First-principles data

[DFT-r2SCAN] pyrite-type SiN2, (001) surface plane, film thickness 8.9 Å: calculated smallest direct gap = 3.968 eV
[DFT-PBEsol] AuAg4 in I4/mmm, (110) surface, 6.1 Å film: surface energy = 1.16 J/m2